[r2SCAN] ordered RhSi₀.₅Ge₀.₅ [Pmc2₁, #26], 3/3 SL: mean nearest-neighbour (NN) distance of silicon for a coordination number of 8 = 2.508 Å
[PBE] Pd2SiGe [Pmc21], 1 + 1 superlattice: mean nearest-neighbour (NN) distance of silicon for a coordination number of 8 = 2.646 Å